r2SCAN+rVV10 predicts that As on the S site (As<sub>S</sub>) (next to 3 Ta) in TaMoS<sub>4</sub> [P-6m2, #187] (25% As doping) (remark: doubtful) has a DOS within ~0.4 eV of E<sub>F</sub> of 0.276 states/eV per atom.

GGA-PBEsol gives Au<sub>4</sub>Pb<sub>2</sub>P<sub>3</sub>Sb [Cm, #8] a DOS within ~0.4 eV of E<sub>F</sub> of 0.340 states/eV per atom.

GGA-PBE predicts that a nanosheet of WNbTe2Se2 (remark: doubtful) has a DOS within ~0.4 eV of E<sub>F</sub> of 0.531 states/eV per atom.

GGA-PBEsol predicts that N on the C site (N<sub>C</sub>) (site 2 of 3) in Ta<sub>2</sub>Si<sub>3</sub>C<sub>5</sub> [I-4m2, #119] (20% N doping) has a DOS within ~0.4 eV of E<sub>F</sub> of 0.482 states/eV per atom.

DFT-LDA predicts that A15 Nb<sub>3</sub>Ir has a DOS within ~0.4 eV of E<sub>F</sub> of 0.771 states/eV per atom.

r2SCAN meta-GGA predicts that a neutral vacancy on the Os sublattice (V<sub>Os</sub>) in rutile-type osmium(IV) oxide (supercell size: 24 atoms) has a DOS within ~0.4 eV of E<sub>F</sub> of 0.565 states/eV per atom.

r2SCAN meta-GGA predicts that tetraindium tritelluride [R-3m, #166] (remark: doubtful) has a DOS within ~0.4 eV of E<sub>F</sub> of 0.426 states/eV per atom.

GGA-PBEsol predicts that a 2D sheet of tantalum(IV) sulfide has a DOS within ~0.4 eV of E<sub>F</sub> of 0.437 states/eV per atom.